Calculated properties

AlN(0001), with NH2 on three in four of the top Al atoms and NH3 on the rest, carrying the product of N-H* + RuO4 → N-RuO3(OH)*, reaction RuO3(OH)* + H2 → (RuO3(OH)·H2)* (with its H-H bond parted), surface cell area 1.00 nm²
functional: r2SCAN+rVV10
remark: not checked against measurements; a structure isn't fully relaxed; the polar slab has an unscreened field; the reference surface relaxed to a lower form; the surface rearranged as it relaxed
reaction energy to the adsorbed products relative to the separated reactants (annealed surface): -2.51 eV

P-for-Ni substitution at the Σ5 (310)[001] symmetric tilt grain boundary in NiAl of CsCl type, solute coverage of one atom per 0.78 nm²
functional: RPBE
remark: not checked against measurements
Δ(2γ_int) per solute atom in the Rice-Wang model, solute in the as-cleaved position (negative = embrittling): -1.05 eV

an O vacancy in amorphous In-Ga-Zn oxide (In:Ga:Zn = 4:1:1), mean over samples
functional: DD-PBE0
remark: a learned potential made the glass; not checked against measurements; some of its traps are shallow in r2SCAN, and may ionise in a larger cell
+2/0 transition level depth below the conduction band edge, from the global-minimum site of each charge state: -0.15 eV

amorphous porous organosilicate (SiCOH) with a 2:3 molar ratio of methyl groups to silicon (Si27C18O45H54 structural model), one H2O molecule
functional: r2SCAN+rVV10
remark: not checked against measurements; the glass is a bond-switching model
E_sol (most stable site, vs. free gas, < 0 if bound, median of 5 cells): -0.48 eV
solution energy E_sol including ZPE at the lowest-energy site (vs. the free gas, negative = bound, median of 5 cells): -0.40 eV